Q: What does rev-vdW-DF2 give for Al(EtCp)(CH3)2 adsorbed on Al/Ru-terminated RuAl(110) (remark: this method missed its lab check on binding energies; an adsorbate's ring lies on the surface, and has nearly left its metal)?
A: The harmonic free energy of adsorption at 10 Pa (200 °C) is -1.54 eV, the harmonic free energy of adsorption at 10 Pa (300 °C) is -1.19 eV and the harmonic free energy of adsorption at 10 Pa (400 °C) is -0.84 eV.